Computed values

Task: estimate the HISS result for a Ge dangling bond (backed by three Si) near the interface of SiO2 on relaxed Si0.75Ge0.25(001) (0.5 Å into the Si0.75Ge0.25 from interface 2, total charge 0, reaction: Ge-H → bare Ge + H in a nearby bond) (remark: one path at one site in one model; more than one step, with one saddle converged; the products have a lower arrangement; the same calculation in HSE06 missed its lab check).
Answer: E_TS − E_FS 0.40 eV

Q: What does LDA give for La,Ta-codoped polar orthorhombic HfO₂ (Pca2₁) with 6.25% La and 6.25% Ta on the cation sites ((001) film, 0% biaxial strain, one Hf₂₈La₂Ta₂O₆₄ SQS) (remark: not checked against measurements)?
A: The computed electronic band gap (counting any defect levels) is 3.7 eV.

Task: estimate the rev-vdW-DF2 result for an ordered monolayer of the phosphonic acid C18H39O3P (R-PO(OH)2 → RPO3* + H2, R = octadecyl) on clean Pt(111) (4.28 molecules per square nanometre, with 2 in the computational cell).
Answer: number of tail bonds in the gauche conformation 0 per cell, average number of bonds to the surface 3 per molecule and mean d(O_mol–Pt_surf) 2.07 Å

Q: What does r2SCAN give for B on Ga's site next to interstitial Li in wurtzite GaN (P63mc) (charge +1)?
A: The Bader charge of one N atom 3.1 Å from the defect center is -1.62 e, the Bader charge of one Ga atom 3.6 Å from the defect center is 1.59 e, the Bader charge of one Ga atom 3.9 Å from the defect center is 1.61 e and the Bader charge of one Ga atom 4.0 Å from the defect center is 1.61 e.

Q: What does HSE06 on r2SCAN geometries give for an O atom (bonded to 2 In and 1 Ga; 3.50 Å from the defect) at interstitial H (charge +1; as a hydroxyl; nearest metals Ga at 2.6 Å, Ga at 2.6 Å, In at 2.7 Å, Zn at 2.8 Å and Ga at 2.8 Å) in amorphous multicomponent oxide with In, Ga and Zn cations in a mole ratio of 2:3:1 (remark: such values missed their lab check; a learned potential made the glass; includes a lasting rearrangement of the glass)?
A: The electric quadrupole coupling constant C_Q of the O-17 nucleus is 5.99 MHz.

Task: estimate the PBEsol on r2SCAN geometries result for Ru on Al's site in NbAl3 (I4/mmm) (the lowest of the inequivalent sites) (remark: not checked against measurements).
Answer: dissolution energy of Ru with elemental bulk Ru and Al as reference states 1.22 eV

Task: estimate the HSE06 ΔSCF on r2SCAN+rVV10 geometries result for a C atom (bonded to 2 C and F, and to Mg of the surface) of intact adsorbed hexafluorobutadiene on bare, unpassivated (100) MgO (coverage 0.71 × 10¹⁴ cm⁻²) (remark: its lab check passed, but had no case like this; at best metastable, as a reacted form is lower).
Answer: C 1s binding energy (referenced to the vacuum level of the adsorbate-free surface, calibrated to one measured line) 290.36 eV

Q: What does HSE06 + one-dimensional multiphonon theory give for Ir_In in bixbyite indium oxide (In site type: 6 × O at mean 2.18 Å, spin polarization 1 μB at q = +1 and 0 μB at q = 0) (remark: the carrier changes its orbital on the way; the host also self-traps holes; from an extrapolated curve; other routes probably dominate; such values missed their lab check badly, and real capture can be far faster)?
A: The direct multiphonon hole capture cross-section at 300 K, charge state 0 is 2.9e-22 cm², the direct multiphonon hole capture cross-section at 150 K, charge state 0 is 6.1e-23 cm², the direct multiphonon hole capture cross-section at 450 K, charge state 0 is 2.1e-21 cm², the hole trapping coefficient at 300 K via direct multiphonon emission, trap charge state 0 prior to capture is 1.5e-15 cm³/s and the local Arrhenius activation energy of the cross-section for capturing a hole at charge 0, near 300 K is 0.10 eV.

Q: What does DD-r2SCAN give for the V_N–O_N center in β-silicon nitride (P6₃/m) (N sites: CN = 3 to Si, d_avg = 1.73 Å, and CN = 3 to Si, d_avg = 1.74 Å, M = 0 μB (q = +2), 1 μB (q = +1), metastable at q = +1) (remark: one charge is never the lowest (negative U); the pair isn't bound at some charges; such barriers missed their lab check, and real ones can be far lower)?
A: The Marcus activation energy for electron capture by the defect in charge state +2 is 1.45 eV, the classical hole trapping barrier from configuration-coordinate potential energy curves, defect charge +1 before capture is 2.23 eV and the ΔE_b for h⁺ capture (Marcus), initial charge state +1 is 1.82 eV.

Task: estimate the PBEsol on r2SCAN+rVV10 geometries result for a free-standing (100) film of 4 cation layers cut from cubic (fluorite, Fm-3m) CeO2 (bare) (remark: not checked against measurements).
Answer: surface energy γ (mean of both faces) 1.6 J/m², excess energy over bulk cubic fluorite (Fm-3m) 740.0 meV per cation and absolute value of the vacuum-level discontinuity across the film 0.01 eV

Task: estimate the BEEF-vdW on rev-vdW-DF2 geometries result for an ordered monolayer of the alcohol C12H26O (R-OH → RO* + ½ H2, R = dodecyl) on pristine (110) face of RuAl (3.19 molecules per square nanometre, with 2 in the computational cell) (remark: this kind of calculation missed its lab check; r2SCAN+rVV10's magnetism here may be an artefact; such changes were mostly too negative).
Answer: work function change upon coating -1.58 eV

Task: estimate the HSE06 on r2SCAN geometries result for GaAs:Hg (F-43m, N_Hg = 6.9×10²⁰ cm⁻³, 3.12% of Ga sites) (periodically repeated neutral dopants, lattice constants fixed at the undoped r2SCAN values, no SOC) (remark: this method missed its lab check).
Answer: computed change in E_g on adding as many holes to the undoped host in jellium -0.017 eV, absorption-edge blueshift for the pristine host with as many holes and a uniform compensating background 0.424 eV, m*_opt (undoped host + jellium, same hole concentration) 0.401 m0 and unscreened plasma energy E_p of the host crystal with the same hole density compensated by jellium instead of dopant ions 1.54 eV

Task: estimate the PBEsol on r2SCAN geometries result for the recoil ejection of HfF from the surface of fluorinated m-HfO₂(1̄11) (18.3 F/nm²) (kick along the outward surface normal applied to HfF as a unit, bridging ligands included, 4 Hf-O, 3 Hf-F and 1 F-Hf surface bonds, Hf 2.72 Å beneath the topmost atom, 1.31 nm² supercell, T = 0 K) (remark: not checked against measurements).
Answer: energy to remove a neutral HfF fragment to infinity without any relaxation 19.55 eV

Q: What does HSE06+D3(BJ)//r2SCAN+rVV10 give for a 2-atom Nb cluster adsorbed on Si(111) whose top Si atoms each carry one CH₃ (most stable configuration found, no reaction with the surface) (remark: the same calculation in r2SCAN+rVV10 missed its lab check; an atom lies within the surface; includes the cost of raising sunken adatoms to the surface; rests on an intact structure that is metastable against reacting with the surface)?
A: The binding energy per atom relative to isolated adatoms (positive = bound) is -0.87 eV and the energy required to detach a single atom from the cluster onto the bare surface as an isolated adatom is -1.75 eV.

Q: What does HSE06 give for the N_O–Hf_La center in hexagonal lanthanum oxide (P3̄m1) (charge +1, spin 1/2, on the O site with 6 La at a mean 2.73 Å, about C1 symmetry, nucleus: La with 6 O at 2.36 to 2.71 Å and 1 N at 2.75 Å, 2.75 Å from the atom with the most spin) (remark: this charge is never the stable one; the isotropic part lacks core polarization)?
A: The principal ¹³⁹La hyperfine coupling of smallest magnitude is -8.70 MHz, the middle eigenvalue of the ¹³⁹La hyperfine interaction tensor (ordered by absolute value) is -12.7 MHz and the largest-magnitude principal value of the ¹³⁹La hyperfine tensor is -15.0 MHz.

Task: estimate the optB88-vdW//rev-vdW-DF2 result for TiBr4 adsorbed on Al-terminated γ-TiAl(110) precovered with 6.6 C2H5 per nm² (slab area 1.37 × 10⁻¹⁴ cm² per cell) (remark: the same calculation in rev-vdW-DF2 missed its lab check on clean surfaces; the surface itself rearranges; the program warned about an electronic state; may include a further rebuilding of the surface; it binds differently on the clean surface).
Answer: change in adsorbate binding energy from the clean surface (positive = weakened, negative = strengthened) 1.63 eV

Q: What does r2SCAN give for an O atom (bonded to 4 In; 3.40 Å from the defect) at interstitial H (charge -1; as H on metal; nearest metals In at 1.8 Å, In at 2.8 Å, Zn at 2.9 Å, Ga at 3.2 Å and In at 3.2 Å) in amorphous multicomponent oxide with In, Ga and Zn cations in a mole ratio of 10:1:1 (remark: such values missed their lab check; a learned potential made the glass; usually not the lowest form at this charge; includes a lasting rearrangement of the glass)?
A: The electric quadrupole coupling constant C_Q of the O-17 nucleus is -2.82 MHz and the electric-field-gradient (EFG) asymmetry η is 0.61.

Q: What does rev-vdW-DF2 give for a bilayer of H-WSeTe (Te-W-Se from the bottom) on H-WSeTe (Se-W-Te from the bottom) in AbA CbC stacking (registry given bottom first, anions in caps) (remark: not checked against measurements)?
A: The interlayer shear mode (SM) frequency for rigid layers is 5.8 1/cm and the LB mode frequency (rigid-layer approximation) is 21.0 1/cm.

Q: What does PBEsol on rescaled r2SCAN geometries give for an added sulfur atom in amorphous MoN (single cell, transition state limiting the easiest percolating path, nearest neighbors N 1.91 Å and Mo 2.31, 2.33, 2.33, 2.61, 2.90 Å, ZPE not included) (remark: not checked against measurements; for H in metallic glasses such barriers are mostly above the measured ones; a learned potential made the glass)?
A: The activation energy for permeation per atom relative to triplet S₂ gas is 1.89 eV.

Q: What does HSE06 give for polar o-ZrO₂ with 6.25% of the cations replaced by Ho and 1.56% of the O sites left vacant as compensation (mechanically free, single Zr₃₀Ho₂O₆₃ SQS, monodomain, long axis as 1, polarization as 3, sign of P taken from the fluorite reference) (remark: not checked against measurements)?
A: The stiffness matrix element C44 is 83 GPa, the stiffness matrix element C55 is 70 GPa and the stiffness matrix element C66 is 107 GPa.

Q: What does r2SCAN give for Coᵢ diffusion in sinoite (disilicon dinitride oxide) (path: the lowest for long-range travel along one line, charge +1) (remark: not checked against measurements)?
A: The barrier height for migration is 0.30 eV.

Task: estimate the HSE06 result for Zn on Sn's site next to a vacancy of O in rutile SnO2 (P42/mnm) (charge +1, spin 1/2, about Cs symmetry, nucleus: Zn with 4 O at 1.93 to 2.07 Å, part of the defect, 2.3 Å from the atom with the most spin).
Answer: quadrupole coupling constant of ⁶⁷Zn 26.7 MHz, EFG asymmetry (V_xx − V_yy)/V_zz 0.34, integrated spin magnetization in the atom's Voronoi volume -0.004 electrons, local s-channel spin population (PAW-sphere projection) -0.001 electrons and p-orbital spin population in the atom's PAW sphere -0.002 electrons

Task: estimate the PBEsol at r2SCAN's lattice result for interstitial O next to interstitial O in HfZrO4 (Pc) (polar orthorhombic phase, Hf and Zr in alternate (001) planes, charge +2, at a 3-fold site of O, C1 symmetry, local vibrational mode: the 3rd highest of 3, mainly a stretch of O-O) (remark: its lab check passed, but had no case like this; the structure may be metastable in r2SCAN).
Answer: harmonic vibrational frequency (96-site supercell, single k-point) 832 1/cm

Task: estimate the HSE06 result for Ga_P in GaP (gallium phosphide) (net charge +1, spin state S = 3/2, defect symmetry ~Td) (remark: the ground state is unsure).
Answer: net unpaired spin on all gallium atoms combined 2.03 electrons and net unpaired spin on all phosphorus atoms combined 0.97 electrons

Q: What does B3LYP-D4/C-PCM give for the second TS in the In-P bond-breaking reaction of the InP model cluster InCl₂(H₂O)-PH₂ with OH⁻(aq) (3 further explicit waters, etchant at 1 mol/L, hydrolysis; at this point: In-P breaks)?
A: The r(In–P_leaving) is 3.692 Å and the magnitude of the imaginary wavenumber is 33 1/cm.

Task: estimate the PBEsol result for α-In₂Se₃-type AlGaTe₃ QL, atomic order Te-Al-Te-Ga-Te (bottom first) (geometry optimized from a polar guess, CN 4 metal at the bottom and CN 6 metal at the top) (remark: not checked against measurements; rough, as the gap is nearly or fully closed; the polar form is unstable; another form is lower than the polar one).
Answer: valence band edge referenced to the upper vacuum level -5.130 eV and CBM vs. vacuum (top surface) -5.010 eV

Q: What does r2SCAN give for the O_As–B_Ga center in GaAs (gallium arsenide) (charge +1, Cs symmetry, local vibrational mode: the 3rd highest of 4) (remark: the structure may be metastable in r2SCAN)?
A: The change in harmonic vibrational frequency upon ¹⁸O labeling of the ¹⁶O atom of the defect is -13.0 1/cm and the ¹¹B→¹⁰B isotope shift of the harmonic frequency for the defect's B atom is 9.6 1/cm.

Q: What does r2SCAN give for the recoil ejection of O from the surface of bare anatase TiO2(001) (momentum imparted along the outward normal to O lying 0.92 Å below the uppermost atom and held to the surface by 3 O-Ti bonds, 1.28 nm² surface cell at 0 K) (remark: on a coarse k-mesh that may miss the band edges)?
A: The computed band-gap energy of the slab before the impulse is applied is 2.50 eV.

Q: What does G0W0@ωB97X-D3(BJ)//ωB97X-D3(BJ) give for gaseous [InI3]2 (name: indium triiodide dimer) (remark: not checked against measurements)?
A: The binding energy of occupied level 2, counted from the highest, with levels of like energy grouped is 9.8 eV, the binding energy of occupied level 3, counted from the highest, with levels of like energy grouped is 10.1 eV, the binding energy of occupied level 4, counted from the highest, with levels of like energy grouped is 10.3 eV, the binding energy of occupied level 5, counted from the highest, with levels of like energy grouped is 10.7 eV, the binding energy of occupied level 6, counted from the highest, with levels of like energy grouped is 10.8 eV and the binding energy of occupied level 7, counted from the highest, with levels of like energy grouped is 11.2 eV.

Task: estimate the binary-encounter-Bethe (BEB) theory on G0W0 levels//ωB97X-D3(BJ) result for gaseous Sn(allyl) (name: (allyl)tin) (remark: not checked against measurements).
Answer: 50 eV total electron ionisation (EI) cross-section 13.3 Å², 70 eV total electron ionisation (EI) cross-section 13.3 Å², 100 eV total electron ionisation (EI) cross-section 12.3 Å², 200 eV total electron ionisation (EI) cross-section 9.17 Å², 500 eV total electron ionisation (EI) cross-section 5.14 Å² and 1000 eV total electron ionisation (EI) cross-section 3.06 Å²

Q: What does r2SCAN + T-matrix give for interstitial H in zinc-blende InP (F-43m) (charge +1) (remark: not checked against measurements; the defect's scattering is probably a little low; a charged defect's resonance can depend on the cell's size; rough, as an atom is too loosely held to be harmonic)?
A: The lowest resonant phonon-scattering frequency, sharp or broad, from the scattering phase shifts is 1.4 THz.

Q: What does optB86b-vdW on r2SCAN geometries give for Si migration by the vacancy mechanism in NbC (Fm-3m) (on C's site, paired with a vacancy of C) (remark: not checked against measurements)?
A: The solute–vacancy binding enthalpy at 0 K (positive when the pair is bound) is -0.03 eV.